Calculated properties

A neutral Mg atom on Ga's site in clean GaN (112̄0) (1.14 nm² simulation cell) was studied in RPBE//r²SCAN+rVV10 (remark: r2SCAN+rVV10 missed its lab check; may include the trapping of the dopant's carrier), where its segregation energy from the fifth atomic layer to the top atomic layer (negative if favourable) equals -0.42 eV, its segregation energy from the fifth atomic layer to the second atomic layer (negative if favourable) equals 0.11 eV, its total-energy difference E_3 − E_5 for segregation from the fifth to the third atomic layer equals -0.08 eV and its segregation energy from the fifth atomic layer to the fourth atomic layer (negative if favourable) equals 0.06 eV.
A neutral Zn atom on Ga's site in clean GaN (112̄0) (1.14 nm² simulation cell) was studied in rev-vdW-DF2//r²SCAN+rVV10 (remark: r2SCAN+rVV10 missed its lab check; may include the trapping of the dopant's carrier), where its segregation energy from the fifth atomic layer to the top atomic layer (negative if favourable) equals -0.50 eV, its segregation energy from the fifth atomic layer to the second atomic layer (negative if favourable) equals -0.02 eV, its total-energy difference E_3 − E_5 for segregation from the fifth to the third atomic layer equals -0.09 eV and its segregation energy from the fifth atomic layer to the fourth atomic layer (negative if favourable) equals 0.08 eV.
A neutral B atom on Si's site in H-covered 4H-SiC(0001) (0.98 nm² simulation cell) was studied in r²SCAN+rVV10 (remark: this method missed its lab check), where its segregation energy from the fifth atomic layer to the top atomic layer (negative if favourable) equals -0.17 eV, its total-energy difference E_3 − E_5 for segregation from the fifth to the third atomic layer equals 0.05 eV and its segregation energy from the fifth atomic layer to the top atomic layer, with that site's H gone to the gas as ½ H2 (negative if favourable) equals -1.57 eV.
Within HSE06-D3(BJ)//r²SCAN+rVV10, a neutral Ge atom on Ga's site in clean GaN(11-20) (1.14 nm² cell) (remark: r2SCAN+rVV10 missed its lab check; the reference has a trapped carrier, so it depends on that one's depth) is found to have a segregation energy from the fifth atomic layer to the top atomic layer (negative if favourable) of -1.46 eV, a segregation energy from the fifth atomic layer to the second atomic layer (negative if favourable) of -0.68 eV, a total-energy difference E_3 − E_5 for segregation from the fifth to the third atomic layer of -0.44 eV and a segregation energy from the fifth atomic layer to the fourth atomic layer (negative if favourable) of -0.17 eV.
A neutral Ge atom on Si's site in H-terminated 4H-SiC(112̄0) (computational cell spanning 1.07 nm^2) was studied in rev-vdW-DF2//r²SCAN+rVV10 (remark: r2SCAN+rVV10 missed its lab check), where its segregation energy from the fifth atomic layer to the top atomic layer (negative if favourable) equals -0.26 eV, its segregation energy from the fifth atomic layer to the second atomic layer (negative if favourable) equals -0.03 eV, its segregation energy from the fifth atomic layer to the third atomic layer (negative if favourable) equals -0.01 eV and its segregation energy from the fifth atomic layer to the fourth atomic layer (negative if favourable) equals 0.00 eV.
Within r²SCAN+rVV10, a neutral Sn atom on Si's site in H-terminated 4H-SiC(112̄0) (computational cell spanning 1.07 nm^2) (remark: this method missed its lab check) is found to have a segregation energy from the fifth atomic layer to the top atomic layer (negative if favourable) of -0.77 eV, a segregation energy from the fifth atomic layer to the second atomic layer (negative if favourable) of -0.22 eV, a segregation energy from the fifth atomic layer to the third atomic layer (negative if favourable) of -0.07 eV and a segregation energy from the fifth atomic layer to the fourth atomic layer (negative if favourable) of -0.01 eV.